Compound & Symmetry & Method & Result \\
\hline
Sc3Ni2Ag3 & P-62m & r²SCAN & electric field gradient V_zz at Sc 1.98 ×10²¹ V/m²; electric field gradient asymmetry η at the scandium nucleus 0.31; magnitude of the Sc quadrupole coupling constant 10.5 MHz; highest pure quadrupole resonance frequency of scandium 2.23 MHz; electric field gradient V_zz at Ni 5.02 ×10²¹ V/m²; electric field gradient asymmetry η at the nickel nucleus 0.00 \\
Be2Ge2As3P & C2 & GW (G0W0@r2SCAN) & calculated minimum direct band gap 1.89 eV; Z(VBM) 0.78; renormalisation factor Z at the conduction-band minimum 0.80; calculated band gap with SOC 1.45 eV; calculated lowest direct bandgap including spin-orbit interaction 1.83 eV \\
CoNi4Rh2Ir & P2/m & r²SCAN & g(E_F) 0.95 per eV per atom \\
CeRuH4 & Cmcm & r²SCAN & average volume of cerium atoms by Bader partitioning 19.1 Å^3; average volume of ruthenium atoms by Bader partitioning 17.5 Å^3; average volume of hydrogen atoms by Bader partitioning 5.8 Å^3 \\
Sr3In2(PO4)4 & P21/c & r²SCAN & hole effective mass at 10° from the a axis 12 mₑ; hole effective mass along [010] 13 mₑ; hole effective mass m_h* at 10° from the (001) normal 24 mₑ \\
AgFeF5 & C2/c & r2SCAN+U & C11 127 GPa; C12 -28.5 GPa; C13 35.6 GPa; C22 112 GPa; C23 -36.7 GPa; C33 103 GPa \\
Sr2Rh3CuZn4 & P-4m2 & r²SCAN & unscreened Drude plasma frequency ħω_p 3.83 eV; smallest principal value of unscreened ħω_p 3.45 eV; ħω of the lowest plasmon 11.32 eV; −ε′/ε″ (633 nm) 0.32; solar absorptivity of the opaque material 38 %; luminous transmittance T_lum for a 10 nm thin film 29 % \\
MgTa4Ru5 & P4/mmm & r²SCAN & Curie temperature 134 K; mean-field transition temperature T_MF 215 K; Weiss temperature θ_W 196 K; bandwidth of the spin-wave dispersion 318 meV \\